When the band of the O-H stretch of weakly hydrogen-bonded OH bonded to Si (one mode per cell) at the reacting site before the step Ge-O-H* + Hf(NMe2)4 → Ge-O-Hf(NMe2)3* + HNMe2 (earlier: GeCl4 binds at O-H and loses Cl as HCl, then H2O replaces the grafted group's Cl with OH, releasing HCl (three times)) on α-cristobalite SiO2(101) surface with 4.9 single silanol groups per nm² (cell area 1.6 nm²) is calculated with DFT (PBEsol) (remark: such values missed their lab check in r2SCAN+rVV10), the harmonic wavenumber is 3628 cm-1.